## Ge5Si3 in Pm, monoclinic
HSE06 results
calculated widest gap near the Fermi level: 0.848 eV
calculated gap between filled and empty levels: 0.848 eV

## WPt2Ni2 in C2/m, monoclinic, neutral W vacancy (V_W), 30-atom supercell, referenced to the pure elements
LDA results
remark: doubtful: it includes the strain energy of another functional's geometry
defect formation energy: 4.0 eV

## (11-20) FrZnAs surface in P-6m2, hexagonal, 10.6 Å thin film
HSE06 results
electron affinity: 2.1 eV

## Bi4Te4SeS in P2/m, monoclinic
vdW-DF3-opt2 results
energy of formation: -0.3 eV per atom

## SrRuIrSi2 in I-4m2, Ag substituting for Ru, 1 in 5
OFR2 results
remark: doubtful: it includes the strain energy of another functional's geometry
substitution energy: 1.5 eV

## RhPt3In in Cmcm, (001) surface, 7.9 Å film
HSE06 results
remark: doubtful: it includes the strain energy of another functional's geometry
surface energy: 1.8 J/m²

## (11-20) MgCdZn2Te4 surface in P3m1, trigonal, 4.4 Å thin film
HSE06 results
calculated smallest direct gap: 3.410 eV

## (010) Ag2ClBr surface in Fmm2, orthorhombic, 17.7 Å thin film
HSE06 results
calculated smallest direct gap: 3.000 eV

## Mg4Zn3O7 in R-3m, rhombohedral, In dopant on a Zn site (In_Zn) (site 1 of 2), 11.1% In-doped
PBEsol results
remark: doubtful
net spin moment of the cell: 0.184 μB
largest spin moment on one atom: 0.015 μB

## Y6IrO12 in R-3, rhombohedral, neutral O vacancy (V_O) (next to 4 Y), periodic cell with 38 atoms
r2SCAN results
remark: doubtful
calculated widest gap near the Fermi level: 1.748 eV

## TiAl2Cl8 in C2/c, monoclinic, neutral Al on the Ti site (Al_Ti), periodic cell with 44 atoms
r²SCAN+D3(BJ) results
mean outward shift of the defect site's first shell of neighbours: 0.034 Å
largest shift of a host atom: 0.158 Å

## (010) CoCu5Al4 surface in C2/m, monoclinic, 7.9 Å thin film
r2SCAN results
remark: doubtful
spin polarisation near the Fermi level: -2.94 %